According to r2SCAN-D4/SMD//B3LYP-D4, the solution-phase reaction H2O2 + GeF3(SnH3) → H2O + GeF3(OSnH3) (solvent: water) (undissociated molecules at 1 mol/L in pure water, no explicit solvent) (remark: checked against only a few measurements) has a reaction Gibbs energy ΔrG at 25 °C of -321.5 kJ mol⁻¹. According to r2SCAN-D4/SMD//B3LYP-D4, the reaction producing InF2Cl(H2O) plus In(OH)3(H2O) from In(OH)2(OInF2(H2O))(H2O) and HCl in aqueous medium (undissociated molecules at 1 mol/L in pure water, no explicit solvent) (remark: checked against only a few measurements) has a reaction Gibbs energy ΔrG at 25 °C of -37.1 kJ mol⁻¹.